Calculated properties

compound  symmetry  system  method  remark  result
Ru  P63/mmc  H-N pair (interstitial H and interstitial N), 96-site supercell  RPBE on rescaled r2SCAN geometries  not checked against measurements  binding energy (of the most stable configuration found, positive if they attract) 0.012 eV
Mo  #229  Al_Mo–S_Mo defect pair, 108-site supercell, 3.07 Å apart, on lattice sites 3.15 Å apart, sharing 4 host neighbours  RPBE on rescaled r2SCAN geometries  the same calculation in r2SCAN missed its lab check on indium's pairs in Cu and Ag; may not be converged with the k-mesh  binding energy (positive if they attract) -0.115 eV
Cu  Fm-3m  Al-W pair (Al on Cu's site and W on Cu's site), 108-site supercell, 4.42 Å apart, on lattice sites 4.37 Å apart, sharing 2 host neighbours  PBEsol on rescaled r2SCAN geometries  the same calculation in r2SCAN missed its lab check on indium's pairs in Cu and Ag  binding energy (positive if they attract) 0.041 eV